DFT results

Compound & Symmetry & Theory & Total solar absorptance of a smooth, flat surface [%] & Negative of the ratio of the real to the imaginary part of the permittivity at 555 nm & Reflectivity at 555 nm [%] & Visible light transmittance of a film 10 nm thick [%] & Variation of reflectance R with polarisation at 555 nm [points] & ω_p,mid/ω_p,max (principal values) \\
\hline
orthorhombic Ba2Hg2Zn & Immm & r2SCAN+rVV10 & 39 & 1.10 & 62 & 48 & 39 & 0.80 \\